[r²SCAN] amorphous InGaZnO4 (cooled at 3 K/ps), Zn atom (bonded to 4 O; 3.88 Å from the defect) at interstitial H (charge +1; as a hydroxyl; nearest metals Ga at 2.3 Å, Zn at 2.4 Å, Zn at 2.5 Å, Ga at 2.6 Å and Zn at 3.2 Å) (remark: such values missed their lab check; a learned potential made the glass): ⁶⁷Zn quadrupolar coupling constant C_Q = 11.7 MHz, electric field gradient asymmetry parameter = 0.41